diffusion of Cu along the (10-12)[1-210] symmetric tilt GB in hcp Ru / PBEsol (remark: the same calculation in r2SCAN missed its lab check; may depend on the cell's width) / migration barrier of the Cu interstitial or interstitialcy (along [10-1-1]): 2.14 eV